Calculated properties

2H-silicon carbide, wurtzite input cell | DFT-PBEsol | E − E(P3m1): 2.97 meV atom⁻¹